According to r²SCAN, Ru (hcp) sigma-7 (21-30)[0001] symmetric tilt boundary containing H (area per solute atom of 0.61 nm²) (remark: not checked against measurements; the host has moments that may be an artifact) has a free surface segregation energy E_seg (bulk Ru interstitial reference, most stable site on either fracture surface, exothermic negative) of -0.90 eV.
At the r²SCAN level, a Ga atom (bonded to 4 O and 1 H; to 5 O without the defect; 2.17 Å from the defect) at interstitial H (charge -1; as H on metal; nearest metals Ga at 1.6 Å, Ga at 2.2 Å, Ga at 2.5 Å, Ga at 2.6 Å and Ga at 3.2 Å) in amorphous Ga2O3 (remark: such values missed their lab check; a learned potential made the glass; usually not the lowest form at this charge; includes a lasting rearrangement of the glass) shows a nuclear quadrupole coupling constant C_Q of ⁷¹Ga of 19.4 MHz and an asymmetry ηQ of the quadrupole coupling tensor of 0.47.
According to HISS, a regular B-N bond near the interface of h-BN on monolayer MoS2 (1.8 Å into the h-BN from interface 1, total charge 0, reaction: among the atoms of B-N + H2, a step that breaks H-H and forms B-H and N-H) (remark: one path at one site in one model; a more direct path may be much lower; an end point may not be fully relaxed; may include a change elsewhere in the stack; not checked against measurements) has an ETS − EIS of 1.84 eV and a back-reaction barrier, Eb,rev of 0.60 eV.
According to r²SCAN, interstitial H at the coincidence interface of RuAl(110) with N-terminated TiN(111) (one solute atom per 1.64 nm², matched at 13:21 surface cells, rotated by 11.3°, TiN strained by 1.7% and -1.2%) (remark: this method missed its lab check; an idealized interface, with no sites tried inside the TiN; the host has moments that may be an artifact) has a Rice-Wang embrittlement energy per solute atom, signed negative for embrittlers and positive for cohesion enhancers, solute ending up on the RuAl fracture surface of -0.84 eV and an areal change in work of separation caused by the solute (negative if embrittling), solute on the RuAl fracture surface of -0.08 J/m².
At the LDA level, wurtzite AlN doped with 33.3% Lu on the cation sites ((0001) epitaxial film, +1% biaxial strain, alloy modeled by one Al32Lu16N48 SQS) (remark: not checked against measurements) shows an a-axis lattice constant of 3.323 Å and a c lattice parameter of 4.988 Å.
At the TASK on r²SCAN+rVV10 geometries level, 2H-WSe2 (P63/mmc) with a substitutional As_Se density of 6.7×10²⁰ cm⁻³ (2.08% of the Se sublattice) (neutral dopants periodically arranged in the layered bulk, cell fixed to the undoped r2SCAN+rVV10 one, spin-orbit interaction omitted) (remark: not checked against measurements; the sampled k-points may miss some valleys) shows an EV − EF of 0.277 eV and a depth of the Fermi level below the CBM of 1.609 eV.
According to PBE0-D3(BJ), the gas-phase reaction RuCpMe(CO)2 → RuMe(CO)2 + Cp has a d_min(Ru-C) to the leaving ligand in the reactant of 2.262 Å, a maximum Ru–C bond distance to the dissociating ligand in the undissociated reactant of 2.269 Å, a total bond order to the leaving ligand (Wiberg-Mayer analysis) of 1.11, a sum of Bader atomic charges over the leaving ligand in the reactant of -0.21 e and a De to unrelaxed fragments of 504 kJ/mol.
According to HSE06-D3//r²SCAN+rVV10, the O3 adsorption complex on OH-covered amorphous InGaZnO4, with 6.9 OH groups/nm² (0.86 intact molecules per nm²) (remark: not checked against measurements; one small patch, and a learned potential made the glass; the surface is metastable, as it has a lower form; a bond of the surface opens) has an adsorption energy (negative if bound) of -0.69 eV.
At the rev-vdW-DF2 level, Pt cluster with 5 atoms on a free-standing MoS2 single layer containing V_S at one in 16 top S sites (most stable configuration found, no reaction with the surface) (remark: the same calculation in r2SCAN+rVV10 missed its lab check) shows a per-atom energy with the bulk metal as zero of 1.34 eV.
At the r²SCAN+rVV10 level, the reaction O-H* + AlH3(NEtMe2) → O-AlH2(NEtMe2)* + H2 (first ligand exchange) on hydroxylated alpha-Al2O3 (0001) surface with 15.3 bridging OH groups per square nanometre (1.37 nm² surface cell) shows a zero-point vibrational energy (ZPVE) correction to the barrier height, measured from the adsorbed state of -0.09 eV, a change in the transition-state energy on including ZPE, versus separated reactants of -0.05 eV, a ZPE correction to the adsorption energy of the unreacted adsorbed state of 0.04 eV and a ZPE(separated products) − ZPE(separated reactants) of -0.17 eV.
According to r²SCAN, polar orthorhombic (Pca21) HfO2 with Ce on 6.25% of the cation sites (clamped to the polar phase's (111) plane at -2% biaxial strain, in its own lowest orientation, one quasi-random Hf30Ce2O64 cell) (remark: not checked against measurements) has a calculated energy gap (counting any defect levels) of 2.42 eV.
According to r²SCAN molecular dynamics, one impact of a neutral 5 eV Cl atom on Si(100)-(2×1), with one F on each dimer atom (incident along the normal, on a line that passes 1.31 Å from Si 2.5 Å below the top and 0.63 Å from Si 3.9 Å below the top, slab at 0 K) (remark: not checked against measurements; one trajectory, not a mean) has a relaxed depth of the Cl that stays (below the host's highest atom, negative above it) of -1.7 Å, a number of the slab's bonds left broken (between the atoms that remain, after relaxing) of 1 and a number of new bonds in the slab (between the atoms that remain, after relaxing) of 1.
At the r²SCAN + spin-orbit coupling + Boltzmann transport with a constant relaxation time level, Tl2PdSe2 [Pbam] (r2SCAN structure, axes c < a < b) (remark: the same calculation in r2SCAN missed its lab check on Hall coefficients for a constant mean free path; without dispersion, so weakly bound layers or chains may lie too far apart; its Fermi surface is small, so slight doping could change this greatly; it has a gap, or nearly one, in some functional, so may be no metal; so anisotropic that a polycrystal's value can lie far from the mean) shows an initial slope dρ_H/dB of the ordinary Hall resistivity for B ∥ a at 295 K (negative if electron-like) of -161 ×10⁻¹⁰ m³/C, an initial slope dρ_H/dB of the ordinary Hall resistivity for B ∥ b at 295 K (negative if electron-like) of -699 ×10⁻¹⁰ m³/C, a low-field ordinary Hall coefficient RH at 295 K for B ∥ c of -165 ×10⁻¹⁰ m³/C and a direction-averaged ordinary low-field Hall coefficient RH at 295 K (negative for electrons) of -342 ×10⁻¹⁰ m³/C.
At the ωB97M-V/SMD//B3LYP-D4 level, the transition state in the aqueous oxidation of the Si-H bond of Si(SiH3)3-H (a cluster model of silicon) by peracetic acid with HF (3 further explicit waters, etchant at 1 mol/L, its parts already together, one-step oxidation; at this point: Si-O forms, H-O forms, Si-H breaks, O-O breaks and 4 H transfers) (remark: probably too high, as this functional overestimates saddles with a long O-O bond) shows a Si-H Wiberg bond order (bond to the leaving group) of 0.62, a net atomic charge of the silicon centre from intrinsic atomic orbitals of 0.04 e, an IAO charge on the leaving H of 0.02 e and a Si-O WBO (bond being formed) of 0.12.
At the RPBE//rev-vdW-DF2 level, formation of cyclo[CCH(O)CH2CH2CCHCHCH]* and H* from cyclo[CCH(O)CH2CH2CCHCH2CH]* on the Rh(211) facet shows an activation energy (Ea) relative to the adsorbed reactant state of 0.53 eV.
According to PBE0-D3(BJ)/SMD//B3LYP-D4, the cleavage of the In–O bond by NH3 in water for the In(OH)2(H2O)-OIn(OH)2(H2O) cluster model of In2O3 (plus 3 explicit H2O, etchant conc. 1 M, route beginning with attachment of the incoming group to the metal) (remark: this method missed its lab check; the metal has fewer neighbors than in many solids, so may react far more easily than its film; the metal may hold too few waters; ωB97M-V's barriers on metals are below measured ones; forms with a further bridge, which can be much lower, were left out) has an effective activation Gibbs energy at 25 °C (maximum rise above the lowest preceding minimum, reactants included) of 36.6 kJ/mol and a log10 of the per-bond transition state theory rate in s⁻¹ at 25 °C in 1 M etchant of 6.4.
At the harmonic transition-state theory on r²SCAN+rVV10//rev-vdW-DF2 level, CH3NH(a) → CH2NH(a) + H(a) on CoAl(110)-Al/Co (remark: the same calculation in rev-vdW-DF2 missed its lab check on barriers; the slab's lower magnetic state isn't used) shows a lg(k_fwd/s⁻¹) at 200 °C of 9.7, a lg(k_fwd/s⁻¹) at 300 °C of 10.2, a lg(k_fwd/s⁻¹) at 400 °C of 10.6 and a log10 of the reverse rate coefficient in s⁻¹ per surface site at 300 °C, for unit coverages of the reacting species of 1.9.
At the RPBE//rev-vdW-DF2 level, the surface reaction CH2CH_ads → CH2_ads + CH_ads over Mo(111) shows an activation energy (Ea) relative to the adsorbed reactant state of 0.85 eV.
According to ωB97M-V//r²SCAN+rVV10, the reaction SnH3* → SnH* + H2(g) (elimination from an adsorbed fragment; the group's H leaves with one of its own H atoms) at two bonded surface atoms (Ge-SnH3 and Ge-H) on H-terminated Si(110) except at the reaction site (1.25 nm² surface cell) (remark: not checked against measurements; the surface rearranged as it relaxed) has an energy change of reaction, final state = separated products of 0.72 eV, a reaction energy ΔE before by-product desorption, products adsorbed of 0.65 eV and a product desorption energy of 0.07 eV.
According to B2GP-PLYP-D3(BJ)//ωB97X-D3(BJ), the gas-phase dissociation IrOCl4 → IrCl4 + O (remark: not checked against measurements) has a BDE(0 K) of 3.28 eV.
At the r²SCAN level, the Cl_C-F_i associate in 4H-SiC [P63mc, #186] (charge-state-specific ground-state geometry) (remark: not checked against measurements) shows a lowest principal elastic dipole moment at charge +1 and EF = Ev (positive sign: defect expands the lattice) of 23.0 eV, an elastic dipole tensor, middle principal component, q = +1, EF at VBM, positive if the defect expands the lattice of 27.5 eV and a largest principal elastic dipole component, q = +1, Fermi level referenced to and set at the VBM (positive sign for lattice dilation) of 32.1 eV.
According to LAK on r²SCAN geometries, an In atom (neighbours O at 2.05, 2.07, 2.13, 2.26, 2.27 and 2.45 Å; nearest metal Ga at 3.07 Å; 3.56 Å from the defect) at an O vacancy holding two H (charge +1; as two H on metals; the missing O was bonded to 3 In and 1 Zn; nearest metals In at 2.0 Å, Zn at 2.1 Å, In at 2.3 Å, In at 2.5 Å and Zn at 3.6 Å) in amorphous indium gallium zinc oxide with an atomic ratio of In:Ga:Zn = 2:1:2 (remark: a learned potential made the glass; the structure isn't a minimum in HSE06; this form is never the stable one in HSE06) has an integrated s spin density within the atom's PAW sphere of -0.002 electrons, a p component of the local spin magnetization in the PAW sphere of -0.002 electrons and a d-projected spin population within the atomic PAW sphere of 0.001 electrons.
According to r²SCAN+rVV10, single Y atom on freestanding 1H-MoSe2 monolayer with an Se divacancy formed by removing the top and bottom Se atoms of one column (remark: not checked against measurements; leaving the opening costs more) has a cross-layer diffusion barrier starting at the landing site of 2.58 eV.
According to PBE0-D3(BJ)//ωB97X-D3(BJ), the gas-phase dissociative electron attachment e⁻ + InH2(NEtMe) → InH2⁻ + NEtMe (remark: not checked against measurements) has a thermochemical reaction threshold ΔE(0 K) of 1.21 eV.
According to r²SCAN-D4/SMD//B3LYP-D4, Si-Br cleavage by HF2⁻(aq) in SiH3-Br (extra explicit waters: 3, etchant: 1 M, mechanism: associative) (remark: this method missed its lab check; the change with temperature is unreliable; rough, as its top isn't a saddle) has a log10 of the per-bond transition state theory rate in s⁻¹ at 80 °C in 1 M etchant of 7.7.
According to r²SCAN, wurtzite GaN doped with 8.33% In on the cation sites ((0001)-oriented film at +1% biaxial strain, single Ga44In4N48 special quasirandom structure, monodomain) (remark: the same calculation in r2SCAN+rVV10 missed its lab check) has a d33,f along the film normal of 2.52 pm/V.
According to RPBE + a Boltzmann size-effect model, CaCo2Si2 [I4/mmm, #139] (orientation-averaged, single crystal, diffuse surface scattering (p = 0)) (remark: not checked against measurements; its bulk resistivity comes from a calculation that missed its lab check) has a film resistivity ρ at t = 5 nm, T = 295 K of 28.3 uOhm cm, a film resistivity ρ at t = 10 nm, T = 295 K of 21.0 uOhm cm, a film resistivity ρ at t = 20 nm, T = 295 K of 17.0 uOhm cm and a film resistivity ρ at t = 50 nm, T = 295 K of 14.6 uOhm cm.
At the ωB97M-V//r²SCAN+rVV10 level, the reaction Ga* + F* + Si(CH3)3(OCH3)(g) → Ga(OCH3)* + SiF(CH3)3(g) at a top Ga atom (originally bonded to 5 F) on GaF3(01-12) at its fivefold site (2.01 nm² cell) (remark: not checked against measurements) shows a reaction energy of the ligand's uptake of -0.80 eV.
According to RPBE ΔSCF on r²SCAN+rVV10 geometries, a C atom (bonded to 3 H and C; one of 2 alike) of intact adsorbed AlMe2(OiPr) on bare RuAl(110) (coverage 1.00 per nm²) (remark: not checked against measurements; at best metastable, as a reacted form is lower) has a core-level C 1s binding-energy shift (relative to C bonded to 3 H and C in gaseous AlMe2(OiPr), after adding the adsorbate-free surface's work function) of -1.04 eV.
At the r²SCAN level, Cd at the (11-21)[1-100] symmetric tilt grain boundary of hcp Ti (Ti-site substitution, d = 1.8 Å from the GB plane, GB area per solute 0.74 nm²) (remark: this method missed its lab check) shows an energy change on moving the solute from a substitutional site in bulk Ti to the segregation site of -0.04 eV.
At the r²SCAN+rVV10//rev-vdW-DF2 level, the splitting of adsorbed Ta(NH3)F4 into adsorbed Ta(NH2)F4 and one hydrogen adatom on the nitrogen-terminated (10-11) plane of epsilon-phase TaN (remark: the same calculation in rev-vdW-DF2 missed its lab check) shows an activation energy (Ea) relative to the adsorbed reactant state of 1.22 eV.
At the LC-ωPBE-D3(BJ)/SMD//B3LYP-D4 level, the aqueous cleavage of the Si-N bond of Si(NH2)2-NH in the ring Si(NH2)2NH(SiH2NH)2 (a cluster model of silicon nitride) by F⁻ (extra explicit waters: 3, etchant: 1 M, mechanism: associative) (remark: this method missed its lab check; in ωB97M-V/SMD it lies below a neighboring minimum, so is no barrier from that side) shows a Gibbs free energy change at 25 °C from the separated reactants to transition state 1 (Si-F bond-forming step) of 55.9 kJ/mol.